Y3Pt [Pnma] was studied in HISS, where its theoretical electronic band gap equals 0.00 eV.
The (110) face of ordered Hf$_{0.5}$Zr$_{2.5}$In$_{2}$ [P4/mmm, #123] (6.6 Å slab) was studied in hybrid DFT (HSE06), where its theoretical electronic band gap equals 0.00 eV.
The (110) face of MgAg$_{2}$TeSe$_{4}$ [Imma, #74] (5.6 Å slab) was studied in DFT (r2SCAN), where its theoretical electronic band gap equals 0.60 eV.
A sheet of Sn2SSe3 [Pmn21] (1 layer) was studied in rev-vdW-DF2, where its theoretical electronic band gap equals 0.72 eV.
A (10-10) film of Ca2Ag (about 7 Å thick) was studied in hybrid DFT (HSE06), where its theoretical electronic band gap equals 0.00 eV.
DyNi2Ge2 [I4/mmm] was studied in HSE12, where its theoretical electronic band gap equals 0.00 eV.
Within DFT (r2SCAN), NaIn$_{2}$I$_{3}$ (sodium indium iodide) [Immm, #71] is found to have a theoretical electronic band gap of 1.85 eV.
Within hybrid DFT (HSE06), a film with its surfaces parallel to the (100) planes of intermetallic TaWAu (thickness t ≈ 8 Å) is found to have a theoretical electronic band gap of 0.00 eV.
Within DFT (r2SCAN), Sn3PbSe2Te2 [Fmm2] is found to have a theoretical electronic band gap of 0.00 eV.
ordered LaSe$_{1.5}$S$_{0.5}$ [Imm2, #44] was studied in sX-LDA, where its theoretical electronic band gap equals 1.56 eV.
The (100) face of intermetallic RuNi$_{4}$Al$_{5}$ [C2/m, #12] (5.9 Å slab) was studied in hybrid DFT (HSE06), where its theoretical electronic band gap equals 0.00 eV.
Within r2SCAN+rVV10, Sc$_{2}$Fe$_{2}$CSn$_{2}$ [C2/m, #12] is found to have a theoretical electronic band gap of 0.00 eV.